DFT results

formula & symmetry & case & theory & remark & result & expt. \\
\hline
Sr4TeSeH4 & P2/m & - & HSE & - & crystal density 4.328 g/cc; avg. NN distance r$_{NN}$ 2.659 Å; Te–neighbour distance averaged over the 20 closest atoms 3.717 Å; Se–neighbour distance averaged over the 20 closest atoms 3.716 Å & - \\
thortveitite (Sc$_2$Si$_2$O$_7$) & - & Ge at the Sc position (Ge$_\text{Sc}$), 1 out of 6 & r2SCAN+rVV10 & - & computed largest spacing between adjacent energy levels near the Fermi level 2.360 eV; computed occupied-unoccupied gap 0.811 eV & - \\
Ca$_2$AgCu$_2$(010) & C2/c, monoclinic & film 8.4 angstroms in thickness & HSEsol & doubtful: it includes the strain energy of another functional's geometry & surface formation energy 0.84 J/m^2 & - \\
TaTi5C4Si2 & P-3m1 & neutral Si vacancy, 48-atom cell, from the pure elements & r²SCAN & - & formation energy E$_f$ 2.03 eV & - \\
RhTeBr & - & neutral Te vacancy in a sheet, 36-atom cell, from the pure elements & SevenNet-0 (machine-learned potential) & doubtful & formation energy E$_f$ 1.97 eV & - \\
Ti$_3$C$_2$Si & P6$_3$/mmc, hexagonal & La at the Ti position (La$_\text{Ti}$) (6-fold site), doped with 16.7% lanthanum & PBEsol+DMFT & - & largest persistent d-electron local moment in the paramagnet 0.054 μ_B; max. instantaneous d moment 1.540 μ_B & - \\
La$_2$Cu$_2$O$_5$ & Pbam, orthorhombic & Co at the Cu position (Co$_\text{Cu}$), 1 out of 8 & HSE & doubtful: it includes the strain energy of another functional's geometry & substitution energy E$_{sub}$ -5.94 eV & - \\
Ti$_8$N$_4$O & P$\bar{4}$m2, tetragonal & - & r²SCAN & - & density of electronic states g(E) within roughly 0.4 eV on either side of the Fermi level 0.585 states/eV per atom & - \\
baddeleyite-type TaNO(100) & - & film 4.9 angstroms in thickness & WC & - & conduction band minimum below the vacuum level 5.32 eV & - \\
MgSc2Br6 & C2/m & neutral Sc vacancy, 27-atom cell, from the pure elements & r2SCAN+rVV10 & - & formation energy E$_f$ 0.36 eV & - \\
CaSn$_2$Te$_3$(010) & Immm, orthorhombic & film 9.4 angstroms in thickness & DFT-LDA & - & ionization potential 4.42 eV & - \\
TiHf2NbC4 & P2/m & - & r²SCAN & - & lattice parameter along the a axis 5.533 Å; b-axis length 3.202 Å; c-axis lattice parameter 5.542 Å & - \\
Nb$_8$V & I4/mmm, tetragonal & neutral Nb vacancy (Vac$_\text{Nb}$) (8-fold site), 27-atom supercell & GGA-PBEsol & - & density of electronic states g(E) within roughly 0.4 eV on either side of the Fermi level 1.334 states/eV per atom & - \\
Cs2InBr3Cl2 & Cm & - & PET-OMat-S+D3(BJ) (machine-learned potential) & - & formation energy per atom -1.73 eV atom⁻¹ & - \\
In2Te3 & - & Sn substituting for In (site 1 of 2) in a sheet, 1 in 14 & GGA-PBEsol & doubtful: the result may have an error that comes from the set-up or the analysis & substitution energy E$_{sub}$ 0.39 eV & - \\
CrIr$_2$Zn(110) & P4/mmm, tetragonal & film 5.8 angstroms in thickness & r²SCAN & doubtful & workfunction 5.02 eV & - \\
InGa$_4$P$_2$N$_2$Sb & Imm2, orthorhombic & - & GGA-PBEsol & doubtful: the cell and its end members may not have kept one structure & ΔH$_{mix}$ relative to InGa$_4$P$_4$Sb (Imm2) and InGa$_4$N$_4$Sb (Imm2) 109.3 meV atom⁻¹ & - \\
wadsleyite (Mg$_2$SiO$_4$) & Imma, orthorhombic & Mn at the Mg position (Mn$_\text{Mg}$) (site 1 of 3), 1 out of 8 & GW (G0W0 from r2SCAN) & - & computed largest spacing between adjacent energy levels near the Fermi level 5.168 eV; computed occupied-unoccupied gap 5.168 eV & undoped Mg2SiO4 (forsterite, Pnma): band gap 8.8 eV \\
La4YCu5 & P4/mmm & (110) surface, 10.0 Å film & BLYP & - & workfunction 1.72 eV & - \\
Bi$_2$MnNiO$_6$ & P2$_1$/c, monoclinic & Sn at the Bi position (Sn$_\text{Bi}$), 1 out of 8 & r2SCAN+rVV10 & - & M$_{tot}$ per cell 21 μ_B; largest local magnetic moment (spin contribution) 3.428 μ_B & - \\
ScHf$_4$N$_5$ & C2/m, monoclinic & O at the N position (O$_\text{N}$) (site 1 of 3), 1 out of 15 & r2SCAN+D3(BJ)-ATM & - & density of electronic states g(E) within roughly 0.4 eV on either side of the Fermi level 0.283 states/eV per atom & - \\
Cd3Hg2Se5 & Cm & P substituting for Se (site 3 of 5), 1 in 15 & SCAN+rVV10 & - & computed occupied-unoccupied gap 0.000 eV & - \\
Ti$_2$Ta$_2$C$_3$ & C2/m, monoclinic & - & GGA-PBEsol & without LO-TO splitting & ω$_{max}$(Γ) 717 1/cm & - \\
TaMo & P4mm & - & r2SCAN+SOC & - & density of electronic states g(E) within roughly 0.2 eV on either side of the Fermi level 0.671 states/eV per atom & - \\